At the DD-RSH-CAM level, H on O's site in α-SnO (P4/nmm) shows a shortest H–Sn separation, defect charge +1 of 2.22 angstrom and an off-centre displacement of the H atom at charge +1 of 0.08 angstrom.